Simulation summary

According to HSE06, MgAc2O4 (I4/mmm) has a stiffness matrix element C33 of 251.4 GPa, a stiffness matrix element C44 of 81.71 GPa, a Voigt-Reuss-Hill Poisson ratio ν_VRH of 0.257, a longitudinal sound speed in the polycrystalline material of 5.331 km/s, a shear sound speed (polycrystalline) of 3.047 km/s and an elastic-constant Debye temperature TD of 413.0 K.
According to HSE06, tetragonal BiCu2LaO2S2 (P4mm) has a stiffness matrix element C33 of 107.0 GPa, a stiffness matrix element C44 of 23.85 GPa, a Voigt-Reuss-Hill Poisson ratio ν_VRH of 0.316, a longitudinal sound speed in the polycrystalline material of 4.302 km/s, a shear sound speed (polycrystalline) of 2.231 km/s and an elastic-constant Debye temperature TD of 291.8 K.
At the PBEsol level, rhombohedral Mo2Ti3 (R-3m) shows a stiffness matrix element C33 of 269.5 GPa, a stiffness matrix element C44 of 61.08 GPa, a direction-averaged ωp of 4.301 eV, an intraband plasma frequency ωp (E ∥ ab) of 3.860 eV, a free-carrier plasma energy in the c direction of 5.068 eV and a direction-averaged ρλ of 8.674 10⁻¹⁶ Ω m².
According to r2SCAN, tetragonal GaAu2Mg (P4/mmm) has a stiffness matrix element C33 of 118.4 GPa, a stiffness matrix element C44 of 23.45 GPa, a Voigt-Reuss-Hill Poisson ratio ν_VRH of 0.445, a longitudinal sound speed in the polycrystalline material of 3.144 km/s, a shear sound speed (polycrystalline) of 0.988 km/s and an elastic-constant Debye temperature TD of 130.1 K.